Simulation summary

Calculations on S2Sb3Te in P-3m1, No. 164 with r²SCAN+rVV10 yield an average volume per atom of 28 Å³ per atom.